First-principles data

At the revTPSS level, ordered GeS₁.₅Se₀.₅ (Pm) (remark: doubtful: it includes the strain energy of another functional's geometry) shows a ΔHf of -0.24 eV/atom. At the PET-OMAD-S (machine-learned potential) level, ordered Sc₀.₂In₀.₄Ga₀.₄N (Imm2) shows a ΔHf of -0.55 eV/atom. According to r2SCAN+rVV10, NbCrTi₄Si₂C₈ (Pm) (remark: doubtful: it includes the strain energy of another functional's geometry) has a ΔHf of -0.13 eV/atom. At the r2SCAN+SOC level, In₂GaSbAs₄ (I4̄2m) (remark: doubtful: it includes the strain energy of another functional's geometry) shows a ΔHf of -0.15 eV/atom. At the HSE06 level, Sc₃VC₂P₂ (P3̄m1) shows a ΔHf of -0.89 eV/atom. According to LAK, BaRa₂Ga₃Si₃H₃ (R3) (remark: doubtful: it includes the strain energy of another functional's geometry) has a ΔHf of -0.41 eV/atom. At the r2SCAN level, V₆RhPd (Pm3̄) shows a ΔHf of -0.25 eV/atom. According to TPSS, Pt2AuSn4 (R-3m) (remark: doubtful: it includes the strain energy of another functional's geometry) has a ΔHf of -0.42 eV/atom. According to LDA, NaNbO₂ (P6̄m2) (remark: doubtful: it includes the strain energy of another functional's geometry) has a ΔHf of -2.53 eV/atom. At the HSE06 level, HfTaS₃Te (P3m1) (remark: doubtful: it includes the strain energy of another functional's geometry) shows a ΔHf of -1.14 eV/atom. According to MS-B86bl, Hf₄PtGa (I422) (remark: doubtful: it includes the strain energy of another functional's geometry) has a ΔHf of -0.60 eV/atom. According to HSE06, K₃AsS₄ (I4̄3m) has a ΔHf of -0.96 eV/atom. According to SOGGA, Ba₄Zn₆AlTlSn₈ (I4̄2m) (remark: doubtful: it includes the strain energy of another functional's geometry) has a ΔHf of -0.43 eV/atom. According to MACE-MPA-0 (machine-learned potential), Mg₂IrZnO₆ (R3) has a ΔHf of -1.73 eV/atom. At the MACE-MPA-0 (machine-learned potential) level, AgIn₆Sn (P4/mmm) shows a ΔHf of 0.03 eV/atom. According to PET-OMat-S (machine-learned potential), Mo₂VSe₆ (C2/m) (remark: doubtful: it includes the strain energy of another functional's geometry) has a ΔHf of -0.56 eV/atom. At the RPA@r2SCAN level, 3R-CuScO₂ shows a ΔHf of -2.63 eV/atom. According to LDA, ZrNb₂N (P4/nmm) (remark: doubtful: it includes the strain energy of another functional's geometry) has a ΔHf of -1.05 eV/atom. At the PBEsol level, Rb₂CuPo₂ (Ibam) shows a ΔHf of -0.45 eV/atom. At the WC level, NaBaHgBi (F-43m) (remark: doubtful: it includes the strain energy of another functional's geometry) shows a ΔHf of -0.64 eV/atom. At the PBEsol level, ordered Fe₅Sn₀.₅Si₀.₅ (C2/m) shows a ΔHf of -0.09 eV/atom. At the r2SCAN+D3(BJ) level, ZrSnS₂Te₂ (P3̄m1) shows a ΔHf of -0.79 eV/atom. At the SevenNet-0 (machine-learned potential) level, BaTaO₃ (Pm3̄m) shows a ΔHf of -2.91 eV/atom. At the mBEEF level, MnPd₅ (Cmmm) (remark: doubtful: it includes the strain energy of another functional's geometry) shows a ΔHf of -0.29 eV/atom. At the PBEsol level, Zr₄SiCdC₂ (P6̄m2) shows a ΔHf of -0.73 eV/atom. At the HSE06 level, CaRu₂BGe₂ (P4/mmm) (remark: doubtful: it includes the strain energy of another functional's geometry) shows a ΔHf of -0.55 eV/atom. At the MACE-MPA-0 (machine-learned potential) level, In₃N₂As (I4̄m2) shows a ΔHf of 0.08 eV/atom. At the PBEsol level, Al5P2Sb3 (Imm2) shows a ΔHf of -0.25 eV/atom. At the vdW-DF2 level, MgHfO₃ (P4mm) (remark: doubtful: it relaxed to a cell whose proportions differ from the given one's by over 8%) shows a ΔHf of -3.23 eV/atom. According to MACE-MPA-0 (machine-learned potential), BaBi₂HfO₆ (R3) has a ΔHf of -2.34 eV/atom. At the PBEsol level, ZnAl3AsTe4 (P1) shows a ΔHf of -0.39 eV/atom. According to PBEsol, orthorhombic WP has a ΔHf of -0.47 eV/atom.